{"compound": "(101) surface of α-cristobalite SiO2 with 4.9 Q³ silanols/nm²", "system": "band of the skeletal bend at CH bonded to two C and Hf (the lower in wavenumber of 2 such; 4 modes per cell) at the reacting site after the step O-H* + HfCp2Cl2 → O-Hf(C5H5)2Cl* + HCl, A_cell = 1.6 nm²", "method": "rev-vdW-DF2", "remark": "not checked against measurements; the product may have lower forms", "surface-normal component of the infrared intensity per cell [km/mol]": 0.4}
{"compound": "amorphous InGaZnO4 with 6.9 OH/nm²", "system": "band of the O-H stretch of hydrogen-bonded OH bonded to Ga (one mode per cell) at the reacting site after the step O-SnMe3* + H2O → O-SnMe2(OH)* + CH4 (earlier: SnMe4 binds at O-H and loses Me as CH4), A_cell = 1.2 nm²", "method": "DFT-PBEsol", "remark": "not checked against measurements; one small patch, and a learned potential made the glass; another conformer than in r2SCAN+rVV10; the product may have lower forms; rough, from few k-points", "infrared intensity per cell, sum of the two in-plane polarizations [km/mol]": 1400}
{"compound": "β-Si3N4(0001) with surface densities of 6.0 nm⁻² for NH2 and 6.0 nm⁻² for NH", "system": "band of the antisymmetric C-H stretch of CH2 bonded to C and Si (one mode per cell) at the reacting site after the step N-H* + Si(nPr)(OMe)3 → N-Si(nPr)(OMe)2* + MeOH, A_cell = 1.5 nm²", "method": "DFT-PBEsol", "remark": "not checked against measurements; the product may have lower forms", "surface-normal component of the infrared intensity per cell [km/mol]": 4.6}
{"compound": "otherwise H-saturated Si(110) surface", "system": "band of the symmetric C-H stretch of CH3 bonded to Ge (one mode per cell) at the reacting site before the step CH3* + H* → CH4(g) (at two bonded surface atoms (Ge-CH3 and Ge-H)), A_cell = 1.3 nm²", "method": "DFT-PBEsol", "remark": "not checked against measurements", "surface-normal component of the infrared intensity per cell [km/mol]": 1.9}
{"compound": "adsorbate-free Mo(110)", "system": "band of the in-plane vibration of H bonded to three Mo (mixed with the up-and-down vibration of H bonded to three Mo; the higher in wavenumber of 2 such; one mode per cell) at the reacting site after the step Et* → CH2=CH2* + H* (earlier: Et is adsorbed alone), A_cell = 1.1 nm²", "method": "r2SCAN+rVV10", "remark": "not checked against measurements; the product may have lower forms", "surface-normal component of the infrared intensity per cell [km/mol]": 0.2}
{"compound": "adsorbate-free Ir(111)", "system": "band of the antisymmetric deformation of CH3 bonded to N (the higher in wavenumber of 2 such; 2 modes per cell) at the reacting site before the step NMe2* + H* → HNMe2 (earlier: HNMe2 dissociates at a bond to H), A_cell = 1.0 nm²", "method": "DFT-PBEsol", "remark": "not checked against measurements", "surface-normal component of the infrared intensity per cell [km/mol]": 3.8}
{"compound": "hydroxylated monoclinic HfO2(001), with 7.6 bridging OH per nm²", "system": "band of the Hf-Cl stretch of Cl bonded to two Hf (one mode per cell) at the reacting site after the step O-H* + HfCl4 → O-HfCl3* + HCl, 1.1 nm² cell", "method": "DFT-PBEsol", "remark": "not checked against measurements; the product may have lower forms; less sure, as it couples to atoms that were held; rough, from few k-points", "infrared intensity per cell, sum of the two in-plane polarizations [km/mol]": 140}
{"compound": "adsorbate-free Ru(0001)", "system": "band of the rock of CH3 bonded to N (the 2nd highest in wavenumber of 3 such; one mode per cell) at the reacting site before the step NMe2* → MeN=CH2* + H* (earlier: NMe2 is adsorbed alone), A_cell = 1.0 nm²", "method": "r2SCAN+rVV10", "remark": "not checked against measurements", "surface-normal component of the infrared intensity per cell [km/mol]": 0.0}
{"compound": "bare monoclinic ZrO2(-111)", "system": "band of the Hf-O stretch of O bonded to Hf and two Zr (mixed with the skeletal bend at Zr bonded to seven O; one mode per cell) at the reacting site before the step HfCl3* → HfCl2* + Cl* (earlier: HfCl4 dissociates at its bond to Cl), 1.3 nm² cell", "method": "r2SCAN+rVV10", "remark": "not checked against measurements", "surface-normal component of the infrared intensity per cell [km/mol]": 110}
{"compound": "hydroxylated α-Al2O3(0001), with 15.3 bridging OH per nm²", "system": "band of the antisymmetric deformation of CH3 bonded to C (2 modes per cell) at the reacting site after the step O-SiMe3* + ZnEt2 → O-ZnEt* + SiMe3Et (earlier: SiMe3(NMe2) binds at O-H and loses NMe2 as HNMe2), 1.4 nm² cell", "method": "DFT-PBEsol", "remark": "not checked against measurements; another conformer than in r2SCAN+rVV10; the product may have lower forms; rough, from few k-points", "infrared intensity per cell, sum of the two in-plane polarizations [km/mol]": 7.2}
{"compound": "Ge(001)-2×1 surface without adsorbates", "system": "band of the antisymmetric deformation of CH3 bonded to Si (2 modes per cell) at the reacting site after the step SiH3CH3(g) → SiH2CH3* + H* (at the two atoms of one dimer (bare Ge and bare Ge)), A_cell = 2.6 nm²", "method": "DFT-PBEsol", "remark": "not checked against measurements; the product may have lower forms", "surface-normal component of the infrared intensity per cell [km/mol]": 4.7}
{"compound": "Si0.5Ge0.5(100) with OH on the Si atom and H on the Ge atom of every dimer, alternating sides along the row", "system": "band of the symmetric C-H stretch of CH3 bonded to N (6 modes per cell) at the reacting site after the step O-H* + Hf(NMe2)4 → O-Hf(NMe2)3* + HNMe2, A_cell = 1.2 nm²", "method": "DFT-PBEsol", "remark": "not checked against measurements; one random arrangement of the alloy; the product may have lower forms", "surface-normal component of the infrared intensity per cell [km/mol]": 90}
{"compound": "AlN(10-10), with one OH on each top Al and one H on each top N", "system": "band of the O-H stretch of weakly hydrogen-bonded OH bonded to Al (one mode per cell) at the reacting site after the step O-H* + Hf(NMe2)4 → O-Hf(NMe2)3* + HNMe2, 0.9 nm² cell", "method": "rev-vdW-DF2", "remark": "not checked against measurements; the product may have lower forms", "surface-normal component of the infrared intensity per cell [km/mol]": 31}